Computed values

cubic Fe2RhCo intermetallic (Fm-3m) / MACE-MPA-0 (machine-learned potential) / softest optical mode frequency at q = 0 (negative if unstable): 190.4 cm^-1
trigonal ordered ZnS0.5Te0.5 (P3m1), (11-20)-oriented surface, slab thickness = 8.1 Å / HSE06@PBE / E_vac − E_CBM: 3.1 eV